DFT (r2SCAN) run on La₁₂Sc₇Ga₁₂SbO₄₈ (022̄1) surface [R3̄] finished: specific surface energy = 1.29 J/m²